First-principles data

When Co₂PaSi₂ (I4/mmm) is calculated with the free ion's multiplets, the free f ion's effective moment at 300 K is 2.5 μB.